DFT results

| compound | space group | functional | result |
|---|---|---|---|
| cubic Al8Rh4Hf3 | Fm-3m | r²SCAN | DOS at E_F with SOC 0.27 per eV per atom; cohesive energy per atom with spin-orbit coupling (SOC) 5.39 eV/atom |
| TiRhPtSn | I-4m2 | r²SCAN | reflectance dip wavelength 670 nm; reflectivity at the dip wavelength 49 % |